Calculated properties

Formula & Space group & Case & Method & Remark & Result \\
\hline
TaSi2 (tantalum disilicide) & P6222, No. 180 & interstitial magnesium diffusion & optB86b-vdW on r²SCAN geometries & not checked against measurements & diffusion barrier along [001] 1.03 eV; migration barrier in all three dimensions 1.09 eV; highest saddle-point energy along the Mg diffusion path relative to bulk Mg 6.06 eV \\
NiSi (nickel monosilicide) & Pnma, No. 62 & interstitial copper diffusion, lattice parameters b < a < c & optB86b-vdW on r²SCAN geometries & not checked against measurements & diffusion barrier along [010] 1.49 eV; in-plane migration barrier, (100) plane 1.64 eV; migration barrier in all three dimensions 1.71 eV; highest saddle-point energy along the Cu diffusion path relative to bulk Cu 3.19 eV; true interstitial energy above the ground-state configuration on a host lattice site 0.27 eV; interstitial migration energy E_m along a path that never takes a substitutional site 1.37 eV \\
diffusion of the Si vacancy in bulk tetragonal MoSi2 & - & - & r²SCAN & this method missed its lab check & E_m 0.58 eV \\
vacancy left by removing one Si atom from the Si-terminated (210) surface of CsCl-type RuSi & - & most stable termination, unreconstructed & RPBE & the same calculation in r2SCAN missed its lab check on pure metals' adatoms; this ideal face wouldn't be stable in equilibrium & diffusion barrier E_m along [001] 0.94 eV; Arrhenius activation energy for diffusion (formation + migration) in direction [001], stoichiometric material at 300 °C 1.24 eV; diffusion barrier E_m perpendicular to [001] 2.04 eV; Arrhenius activation energy for diffusion (formation + migration) at right angles to [001], stoichiometric material at 300 °C 2.33 eV \\
diffusion of the Co vacancy along the Σ9 (221)[1-10] symmetric tilt grain boundary in fluorite CoSi2 & - & - & RPBE & not checked against measurements & diffusion barrier along [1-10] 0.96 eV; diffusion barrier along [11-4] 1.83 eV; lowest-direction migration energy relative to bulk -1.36 eV; migration barrier in the easiest direction minus the bulk's, plus the segregation energy -2.12 eV \\
TaN (tantalum nitride) & P-6m2, No. 187 & interstitial copper diffusion & optB86b-vdW on r²SCAN geometries & not checked against measurements; a lower path may be missing & migration barrier in all three dimensions 3.86 eV; highest saddle-point energy along the Cu diffusion path relative to bulk Cu 11.55 eV \\
diffusion of the As interstitial or interstitialcy along the Σ7 (321)[-111] symmetric tilt grain boundary in diamond-cubic Si & - & in the 0 charge state & DD-PBE0 & not checked against measurements & diffusion barrier along [-111] 2.12 eV; diffusion barrier along [1-45] 2.12 eV; lowest-direction migration energy relative to bulk 1.91 eV; migration barrier in the easiest direction minus the bulk's, plus the segregation energy -1.29 eV \\
rhombohedral lanthanum aluminate & R-3c, No. 167 & interstitial chlorine diffusion, path: the lowest for long-range travel, charge +1 & GGA-PBEsol & not checked against measurements & migration energy 1.47 eV \\
diffusion of the Mo self-interstitial along the coincidence interface of tetragonal MoSi2(110) with N-terminated WC-type TaN(0001) & - & 4:9 coincidence cell, rotation angle 0.1°, TaN strained by 2.8% and 2.5% & r²SCAN & this method missed its lab check; an idealized interface; not relaxed in its magnetic state & diffusion barrier along [-111] 2.47 eV; migration barrier in the plane, perpendicular to [-111] 2.47 eV; lowest-direction migration energy relative to bulk 1.09 eV; migration barrier in the easiest direction minus the bulk's, plus the segregation energy -7.51 eV \\
WSi2 (tungsten disilicide) & I4/mmm, No. 139 & copper diffusion via vacancies, substituting for W, as a complex with a vacant W site & r²SCAN & not checked against measurements; an upper bound; activation energies built on it missed their lab check & in-plane migration barrier, (001) plane 7.07 eV; E_m (3D), upper bound 7.51 eV; energy of the highest solute–vacancy exchange transition state above the lowest-energy solute–vacancy pair 2.39 eV \\
CuAl2 & I4/mcm & Zn migration by the vacancy mechanism, on Al's site, paired with a vacancy of Al & r²SCAN & not checked against measurements; activation energies built on it missed their lab check & in-plane migration barrier, (110) plane 0.70 eV; E_m (3D), upper bound 0.92 eV; energy of the highest solute–vacancy exchange transition state above the lowest-energy solute–vacancy pair 0.44 eV \\
the Si adatom on Ca/Si-terminated CrB-type CaSi(001) & - & ideal cut & RPBE & the same calculation in r2SCAN missed its lab check on pure metals' adatoms; this ideal face wouldn't be stable in equilibrium & diffusion barrier E_m along [100] 1.38 eV \\